With DFT (r2SCAN), we obtain for stannite Cu2MgSe4Sn (temperature: 300 K) a 50% thermal conductivity accumulation frequency at 100 nm grain size of 40 cm⁻¹ and a 90% thermal conductivity accumulation frequency at 100 nm grain size of 85 cm⁻¹.
With r2SCAN+U and HSE06, we obtain for MnH2CPO6 in No. 12 a ν of the strongest IR band of 3125 cm⁻¹, an integrated molar absorption coefficient of the strongest IR band of 5052 km/mol, an infrared intensity sum of 12199 km/mol and a max. polar LO freq. of 3262 cm⁻¹.